Simulation summary

According to DFT-PBEsol, HfPtPd2 (space group I4/mmm) has an energy of formation of -0.9 eV per atom. At the HISS level, BaPt2GeBi (space group P21/m) shows a density of states within about 0.2 eV of the Fermi level of 0.271 states/eV per atom. At the hybrid DFT (HSE06) level, Fe3Ni20B6 (space group Fm-3m) shows a largest spin moment on one atom of 3.705 μB. At the SG4 level, an ultrathin sheet of BaV2F12 (space group P1) (2 layers) shows an ionization potential of 9.8 eV. According to HISS, ScNi2Ge3 (101) (space group I4/mmm) (7.7 Å film) (remark: doubtful: it includes the strain energy of another functional's geometry) has a surface energy of 1.6 J/m². At the DFT-PBEsol level, Co5CuAl6 (010) (space group Cmmm) (12.1 Å film) shows a surface energy of 2.1 J/m². According to vdW-DF-cx, MgAg6Bi (space group P-6m2) has a density of states within about 0.4 eV of the Fermi level of 0.335 states/eV per atom. At the DFT (r2SCAN) level, the (10-10) surface of Mn3Ni (space group P63/mmc) (8.5 Å film) shows a surface energy of 3.0 J/m².